DFT results

CCSD(T)//ωB97X-D3(BJ) gives the electron-attachment-induced fragmentation of vapor-phase TaCl₂(NH₂) into TaCl(NH₂)⁻ and neutral Cl (remark: not checked against measurements; a ground state's spin is unsure) a thermochemical threshold energy at 0 K of 3.86 eV. r²SCAN-D4//ωB97X-D3(BJ) gives electron-impact cracking of AlH₃(PH₃) gas to AlH₃⁺ + PH₃ + 2e⁻ (remark: not checked against measurements) a thermochemical threshold energy at 0 K of 10.82 eV. r²SCAN-D4//ωB97X-D3(BJ) gives the polar dissociation of an isolated TiF(OH) molecule to Ti(OH)⁺ and F⁻ by electron impact (remark: not checked against measurements; an electronic state is unsure) a thermochemical threshold energy at 0 K of 9.74 eV. CCSD(T)//ωB97X-D3(BJ) gives the gas-phase ion-pair formation e⁻ + SiPh(OMe) → SiPh⁺ + OCH3⁻ + e⁻ (remark: not checked against measurements) a thermochemical threshold energy at 0 K of 9.79 eV.